Computed values

Crystal, Symmetry, Case, Theory, Atomic volume [Å3/atom]
AsRuTe, #14, -, DFT-HSE06, 19.4
As2BiCd2SbSn2, #5, pressurized to 2 GPa, HISS, 30.4
Al6As4InSb3, #12, pressurized to 4 GPa, DFT-r2SCAN, 20.1
MgP2Zn2, #164, -, DFT-r2SCAN, 17.3
AgAuCa2O4, #12, -, DFT-PBEsol, 13.5
GeSn3, #225, -, r2SCAN+rVV10, 24.4
Ge3PdSr, #42, -, SevenNet-l3i5 (machine-learned potential), 21.3
Nb3WC2N2, Pmm2, -, DFT-r2SCAN, 10.9